formula, space group, case, method, remark, result
Fe3Pt, -, "(111) slab, about 9 Å thick, with Mn for the outermost Fe", DFT (PBE), -, magnetic moment 2.52 μB/atom
Ti3MoSi4, Pmmm, "neutral vacant Ti site (Va_{Ti}) (site 1 of 3), under -1.5% of biaxial strain in the (010) plane (on the ordered crystal's own axes), 32-atom cell", r2SCAN meta-GGA, -, density of states within about 0.4 eV of the Fermi level 0.544 states/eV per atom
S(001), Cmmm, 12.9 Å film, DFT-LDA, -, density of states within about 0.2 eV of the Fermi level 0.457 states/eV per atom
α-Al2O3(0001), R-3c, 4.3 Å film, HSE06@PBE, -, ionization potential 6.90 eV
PtPb4, Ccce, -, SevenNet-0 (machine-learned potential), -, formation energy -0.14 eV/atom
ordered GaP0.5As0.25Sb0.25(11-20), R3m, 10.2 Å film, r2SCAN+D3(BJ), doubtful: it includes the strain energy of another functional's geometry, surface energy 0.77 J/m2
HfVO4(010), Cmmm, 13.3 Å film, revPBE, -, computed band gap 0.00 eV
LiAg2Ga, Fm-3m, -, DFT (PBE), -, density of states within about 0.2 eV of the Fermi level 0.280 states/eV per atom; mean Fermi velocity 11.84 10⁵ m/s